Au1 O2 Rb1 in Cmcm | r²SCAN | absolute value of eQV_zz/h at the oxygen nucleus 8.84 MHz | highest nuclear quadrupole resonance frequency of oxygen 2.59 MHz